Calculated properties

compound & system & method & remark & anharmonic wavenumber estimated from a Morse potential [cm⁻¹] \\
\hline
(101) surface of α-cristobalite SiO₂ with 4.9 Q³ silanols/nm² & band of the O-H stretch of hydrogen-bonded OH bonded to Si (2 modes per cell) at the reacting site before the step Hf-O-H* + ZnEt2 → Hf-O-ZnEt* + C2H6 (earlier: HfCl4 binds at O-H and loses Cl as HCl, then H2O replaces the grafted group's Cl with OH, releasing HCl (three times)), 1.6 nm² cell & r2SCAN+rVV10 & such values missed their lab check in r2SCAN+rVV10; rough for a hydrogen-bonded group & 3072 \\
β-Si3N4(0001) with 6.0 NH2 and 6.0 NH per nm² & band of the antisymmetric N-H stretch of hydrogen-bonded NH2 bonded to Ru and Si (one mode per cell) at the reacting site after the step Ru(chd)(CO)3 → Ru(chd)(CO)2* + CO (chd = 1,3-cyclohexadiene), 1.5 nm² cell & r2SCAN+rVV10 & such values missed their lab check in r2SCAN+rVV10; the product may have lower forms; rough for a hydrogen-bonded group & 3321 \\